r2SCAN+rVV10 predicts that the (011) surface of BaAu2SiTe4 in I222 (ending in half a plane of Ba over Te, from the bulk band edges) has an IP of 3.55 eV. HSE06 hybrid DFT predicts that the (101) face of PdSi3P4 in I-42m (terminated by half a layer of Pd over P, from the bulk band edges) has an IP of 6.05 eV.